Simulation summary

Calculations on Mo1 Se2 Te2 W1 [P3m1] with PBE+D3(BJ) yield a hole mass (harmonic mean over directions) of 1.039 m_e.
Calculations on S3 Sr2 Zn1 [Pnma] (under biaxial strain of +2.4% in the (001) plane, other dimensions fixed) with GGA-PBE yield a hole mass (harmonic mean over directions) of 0.642 m_e, an energy relative to the unstrained cell of 8.191 meV/atom and a mean in-plane stress, positive in tension of 2.257 GPa.
With DFT-LDA, we obtain for Al1 In1 O3 [R32] (remark: doubtful) a hole mass (harmonic mean over directions) of 1.723 m_e.
With GLLB-SC, we obtain for Tl2Se [P63/mmc] (at 0.5 GPa) (remark: doubtful) a hole mass (harmonic mean over directions) of 0.647 m_e.
Calculations on ScGaMgO4 [R3m] (+4.5% biaxial strain in the (10-10) plane) with r2SCAN+rVV10 yield a hole mass (harmonic mean over directions) of 1.367 m_e.
Calculations on BaSnN2C2S2Cl2 [Pm] (-1.6% biaxial strain in the (001) plane) with GGA-PBE yield a hole mass (harmonic mean over directions) of 0.902 m_e.
Calculations on Al2 Ga1 O6 Sc1 [I-42m] with mBJ yield a hole mass (harmonic mean over directions) of 1.797 m_e.
With MS2, we obtain for Mg1 Mn1 Se1 Te1 [Pmm2] a hole mass (harmonic mean over directions) of 0.840 m_e and a largest spin moment on one atom of 4.318 μB.
With GGA-PBEsol, we obtain for Cd4 Mg1 O8 Zn3 [Pm] (remark: doubtful: the gap is so narrow that the bands may be inverted) a hole mass (harmonic mean over directions) of 0.198 m_e.
Calculations on ordered GaP<sub>0.5</sub>As<sub>0.5</sub> [Pmn2<sub>1</sub>] with r²SCAN yield a hole mass (harmonic mean over directions) of 0.193 m_e.
With DFT-LDA, we obtain for Cu4 Ga1 In3 O8 [P2/m] (uniaxially strained by +3% along [100]) (remark: doubtful: the gap is so narrow that the bands may be inverted) a hole mass (harmonic mean over directions) of 1.476 m_e.
Calculations on ordered Ge<sub>1.5</sub>Si<sub>1.5</sub>N<sub>4</sub> [Cc] ((100) in-plane biaxial strain of -1%) with GGA-PBE (remark: doubtful) yield a hole mass (harmonic mean over directions) of 1.476 m_e.
With SCAN, we obtain for ordered Ge<sub>0.5</sub>Si<sub>0.5</sub>O<sub>2</sub> [F-43m] (lattice fixed to that of SnSiO<sub>4</sub>) (remark: doubtful) a hole mass (harmonic mean over directions) of 1.854 m_e.
Calculations on K2SnBr6 [P21/c] (-1% biaxial strain in the (001) plane) with GGA-PBEsol (remark: doubtful) yield a hole mass (harmonic mean over directions) of 2.909 m_e.
Calculations on Br2 Cl1 Ge3 I6 Rb3 [Cm] ((001) in-plane biaxial strain of +0.75%) with GGA-PBE yield a hole mass (harmonic mean over directions) of 0.047 m_e.
Calculations on A-La<sub>2</sub>O<sub>3</sub> with GGA-PBEsol (remark: doubtful) yield a hole mass (harmonic mean over directions) of 1.638 m_e.
With PBE+D3(BJ), we obtain for ordered HfS<sub>0.4</sub>Se<sub>1.6</sub> [P-3m1] (remark: doubtful: the gap is so narrow that the bands may be inverted) a hole mass (harmonic mean over directions) of 0.260 m_e.
With PW91, we obtain for Lu1 O4 Ta1 [P2<sub>1</sub>] (remark: doubtful) a hole mass (harmonic mean over directions) of 2.157 m_e.
With AM05, we obtain for B1 AgBr ((111) in-plane biaxial strain of -0.5%) (remark: doubtful) a hole mass (harmonic mean over directions) of 0.533 m_e. Experimentally, unstrained AgBr (Fm-3m) has a hole mass of 0.79 m_e (single crystal, polaron mass; one of two values from band anisotropy, cyclotron resonance).
Calculations on ordered Zr<sub>0.5</sub>Hf<sub>0.5</sub>O<sub>2</sub> [P-4m2] (at 3 GPa) with GGA-PBE (remark: doubtful) yield a hole mass (harmonic mean over directions) of 1.605 m_e.
With GLLB-SC, we obtain for a 2D sheet of Ga4 S2 Se1 Te1 a hole mass (harmonic mean over directions) of 0.236 m_e.
With PBE+D3(BJ), we obtain for ordered W<sub>0.75</sub>Mo<sub>0.25</sub>Se<sub>2</sub> [Imm2] ((010) in-plane biaxial strain of -2.25%) (remark: doubtful) a hole mass (harmonic mean over directions) of 1.034 m_e.
With r2SCAN+D3(BJ), we obtain for Ge1 O3 Sn1 [C2/m] ((001) in-plane biaxial strain of +1.5%) a hole mass (harmonic mean over directions) of 0.476 m_e.
Calculations on Ge6 O8 Si1 [P6<sub>3</sub>mc] with GGA-PBEsol (remark: doubtful) yield a hole mass (harmonic mean over directions) of 3.158 m_e.
Calculations on Ba1 Mg1 Te4 [P2<sub>1</sub>/c] with GGA-PBEsol (remark: doubtful) yield a hole mass (harmonic mean over directions) of 0.417 m_e.
Calculations on ordered W<sub>0.25</sub>Mo<sub>0.75</sub>Se<sub>2</sub> [Pmm2] with GFN1-xTB (tight binding) (remark: doubtful: it relaxed to a cell whose proportions differ from the given one's by over 8%) yield a hole mass (harmonic mean over directions) of 0.970 m_e.
Calculations on S1 Se5 Sn3 [P3m1] (uniaxially strained by -3% along [0001]) with GGA-PBE (remark: doubtful: the gap is so narrow that the bands may be inverted) yield a hole mass (harmonic mean over directions) of 0.432 m_e.
Calculations on cotunnite-type SrH<sub>2</sub> with PBEsol+D3(BJ) yield a hole mass (harmonic mean over directions) of 2.492 m_e.
Calculations on Hf1 Pt1 S4 [P2/m] (under biaxial strain of -3.6% in the (100) plane, other dimensions fixed) with rev-vdW-DF2 yield a hole mass (harmonic mean over directions) of 0.532 m_e, an energy relative to the unstrained cell of 28.84 meV/atom and a mean in-plane stress, positive in tension of -6.604 GPa.
Calculations on HfSi6C7 [R3m] with GGA-PBE yield a hole mass (harmonic mean over directions) of 0.801 m_e.
With vdW-DF, we obtain for Al1 Nb1 O4 [P-4m2] (at 5 GPa) (remark: doubtful) a hole mass (harmonic mean over directions) of 1.675 m_e.
With GGA-PBEsol, we obtain for Ag2 Nb1 O6 Ta1 [R-3] (uniaxially strained by +1% along [0001]) a hole mass (harmonic mean over directions) of 1.601 m_e, an energy relative to the unstrained cell of 0.526 meV/atom and a uniaxial stress, positive in tension of 1.557 GPa.